First-principles data

SiGe in R-3m, rhombohedral, Sn substituting for Ge (Sn_Ge) (next to 4 Ge), 1 in 16; PW91 (remark: doubtful: it includes the strain energy of another functional's geometry); energy of substitution: 0.46 eV
MgZnGeO4 in Imma, orthorhombic, Au substituting for Zn (Au_Zn), 1 in 4; PET-OMat-S+D3(BJ) (machine-learned potential); energy of substitution: 4.84 eV
Zr4Ru2N in Fd-3m, Hf substituting for Zr (6-fold site), 1 in 16; r2SCAN; energy of substitution: -0.27 eV
trigonal Se in P3121, trigonal, substitutional Sb (Sb_Se), 1 in 27; r2SCAN+D3(BJ); energy of substitution: 0.23 eV
TaW3S8 in Pmm2, orthorhombic, Nb substituting for W (Nb_W) (site 3 of 3), 1 in 6; r2SCAN+D3(BJ); energy of substitution: -0.90 eV
MgCdZn6O8 in Cm, P substituting for O (site 2 of 6), 1 in 16; RPBE+D3 (remark: doubtful: it includes the strain energy of another functional's geometry); energy of substitution: 4.06 eV
YRu3B2 in Cmmm, orthorhombic, Sr substituting for Y (Sr_Y), under -1.6% of biaxial strain in the (10-10) plane, 1 in 6; PET-OMAD-S (machine-learned potential); energy of substitution: 1.74 eV
S-phase MgCuAl2, Li substituting for Mg (Li_Mg), 1 in 12; r2SCAN; energy of substitution: -0.06 eV
Ge5HfN8 in Pm, monoclinic, C substituting for N (C_N) (site 1 of 8), 1 in 16; SevenNet-l3i5 (machine-learned potential); energy of substitution: 2.26 eV
Cd2Zn3O5 in R3m, rhombohedral, Al substituting for Zn (Al_Zn) (site 1 of 3), 1 in 9; PET-OMat-S (machine-learned potential); energy of substitution: -3.11 eV
HfTiSi4 in F222, orthorhombic, Zr substituting for Hf (Zr_Hf), 1 in 6; PBE; energy of substitution: -0.16 eV
tetragonal KNbO3, Cl substituting for O (Cl_O) (6-fold site), 1 in 24; PBE; energy of substitution: 2.39 eV
Ga2AlN3 in I-4m2, tetragonal, Si substituting for Al (Si_Al), 1 in 5; PBEsol; energy of substitution: 1.94 eV
SnSSe in P-3m1, trigonal, As substituting for Se (As_Se), 1 in 8; PBE+D3(BJ) (remark: doubtful); energy of substitution: 1.58 eV
Ta2NbN3 in R32, rhombohedral, vanadium substituting for Ta, 1 in 8; PET-OMAD-S (machine-learned potential); energy of substitution: 0.24 eV
InAl3O6 in R3, rhombohedral, Si substituting for Al (Si_Al) (site 1 of 3), 1 in 12; RPBE (remark: doubtful: it includes the strain energy of another functional's geometry); energy of substitution: 3.18 eV
ScGe2SbTe5 in P3m1, Ga substituting for Ge (site 1 of 2), 1 in 8; rVV10; energy of substitution: -0.14 eV
Al2PAs in R3m, rhombohedral, Sn substituting for Al (Sn_Al) (next to 1 As and 3 P), 1 in 14; rSCAN (remark: doubtful: it includes the strain energy of another functional's geometry); energy of substitution: 2.34 eV
SnGe3 in P3m1, trigonal, P substituting for Ge (P_Ge) (site 3 of 9), 1 in 27; WC (remark: doubtful: it includes the strain energy of another functional's geometry); energy of substitution: 0.61 eV
ZrSi2 in Fddd, orthorhombic, Ge substituting for Si (Ge_Si), 1 in 24; PBE; energy of substitution: 0.09 eV
Mo2Se3Te in P3m1, trigonal, As substituting for Se (As_Se) (site 1 of 3), under -3% of biaxial strain in the (0001) plane, 1 in 12; vdW-DF-C09 (remark: doubtful: it includes the strain energy of another functional's geometry); energy of substitution: 1.52 eV
GaAl5As6 in Pmm2, P substituting for As (site 1 of 4), 1 in 12; PBE; energy of substitution: -0.21 eV
Sr3P4 in Cc, monoclinic, S substituting for P (S_P) (8-fold site), 1 in 16; r2SCAN+D3(BJ) (remark: doubtful: it includes the strain energy of another functional's geometry); energy of substitution: -0.28 eV
In4P3As in R3m, Sn substituting for In (site 3 of 4), 1 in 16; PET-OMat-S (machine-learned potential); energy of substitution: 0.54 eV
high-pressure rhombohedral KO3Cl, Rb substituting for K, 1 in 7; PBE (remark: doubtful: it includes the strain energy of another functional's geometry); energy of substitution: 0.00 eV
Bi3SbSe3Te3, Sn substituting for Bi (Sn_Bi) (site 1 of 3) in a sheet, 1 in 6; PBE (remark: doubtful: it includes the strain energy of another functional's geometry); energy of substitution: 0.24 eV
CdS in P63mc, hexagonal, Cl substituting for S (Cl_S) (site 2 of 4), 1 in 24; SevenNet-0 (machine-learned potential); energy of substitution: -0.61 eV
Sn2Si3C2Ge3 in P1, triclinic, Ga substituting for Sn (Ga_Sn) (site 1 of 2), 1 in 6; r2SCAN; energy of substitution: -0.72 eV
Mo2S3Te in P3m1, trigonal, Re substituting for Mo (Re_Mo) (next to 6 S), 1 in 8; r2SCAN+rVV10 (remark: doubtful: it includes the strain energy of another functional's geometry); energy of substitution: 1.87 eV
In6P3SbAs2 in P31m, trigonal, O substituting for P (O_P), 1 in 9; r2SCAN (remark: doubtful: it includes the strain energy of another functional's geometry); energy of substitution: -0.56 eV
MoSSe in P-6m2, hexagonal, Bi substituting for Mo (Bi_Mo) (next to 6 S), 1 in 8; PBE+D3(BJ); energy of substitution: 5.31 eV
W, substitutional Hf (Hf_W), 1 in 32; PBEsol; energy of substitution: -0.21 eV